DFT results

ZnTe (zinc telluride), Sn at the Zn position (Sn_Zn), neutral, Sn relaxed off-center, resembling a vacancy-interstitial pair | r²SCAN + T-matrix (remark: not checked against measurements) | lowest resonant phonon-scattering frequency (sharp or broad, from the scattering phase shifts) 1.3 THz
beta-Ga2O3 in C2/m, Ba on Ga's site, tetrahedral Ga site, charge -1 | HSE06 (partly with r²SCAN force constants) + T-matrix (remark: not checked against measurements; the defect's scattering is probably a little low; a charged defect's resonance can depend on the cell's size) | lowest resonant phonon-scattering frequency (sharp or broad, from the scattering phase shifts) 1.8 THz
bixbyite In2O3 in Ia-3, Li on In's site, C2-symmetric In site, charge +1, 1 unpaired electron | HSE06 (partly with r²SCAN force constants) + T-matrix (remark: not checked against measurements; the defect's scattering is probably a little low; a charged defect's resonance can depend on the cell's size; leaves out scattering by the defect's spin or reorientation; rough, as an atom is too loosely held to be harmonic) | lowest resonant phonon-scattering frequency (sharp or broad, from the scattering phase shifts) 3.0 THz
3C-silicon carbide in No. 216, Pb at the Si position (Pb_Si), electrically neutral | HSE06 (partly with r²SCAN force constants) + T-matrix (remark: not checked against measurements; from a small supercell, whose images affect the defect strongly) | lowest resonant phonon-scattering frequency (sharp or broad, from the scattering phase shifts) 3.4 THz
InN (indium nitride), F at the N position (F_N), charge state +2 | r²SCAN + T-matrix (remark: not checked against measurements; the defect's scattering is probably a little low; a charged defect's resonance can depend on the cell's size) | lowest resonant phonon-scattering frequency (sharp or broad, from the scattering phase shifts) 2.3 THz
Si (silicon), substitutional Sr (Sr_Si), q = +1, S = 1/2, Sr displaced from the lattice site | HSE06 (partly with r²SCAN force constants) + T-matrix (remark: not checked against measurements; leaves out scattering by the defect's spin or reorientation; rough, as its spin state depends on the k-points; rough, as an atom is too loosely held to be harmonic) | lowest resonant phonon-scattering frequency (sharp or broad, from the scattering phase shifts) 1.1 THz
diamond (carbon), substitutional Cl (Cl_C), charge state -1, 2 unpaired electrons | PBEsol (partly with r²SCAN force constants) + T-matrix (remark: not checked against measurements; leaves out scattering by the defect's spin or reorientation; from a small supercell, whose images affect the defect strongly; the force constants are rough) | lowest resonant phonon-scattering frequency (sharp or broad, from the scattering phase shifts) 7.5 THz
wurtzite GaN in P63mc, Gd on Ga's site, neutral | r²SCAN + T-matrix (remark: not checked against measurements) | lowest resonant phonon-scattering frequency (sharp or broad, from the scattering phase shifts) 2.6 THz
zinc-blende GeSi in F-43m, interstitial P, ordered model, charge +1 | HSE06 (partly with r²SCAN force constants) + T-matrix (remark: not checked against measurements; from a small supercell, whose images affect the defect strongly; the real, disordered material conducts heat much less well; rough, as an atom is too loosely held to be harmonic) | lowest resonant phonon-scattering frequency (sharp or broad, from the scattering phase shifts) 0.67 THz
alpha-Al2O3 in R-3c, As on Al's site, charge +2 | HSE06 (partly with r²SCAN force constants) + T-matrix (remark: not checked against measurements; the defect's scattering is probably a little low; a charged defect's resonance can depend on the cell's size) | lowest resonant phonon-scattering frequency (sharp or broad, from the scattering phase shifts) 11 THz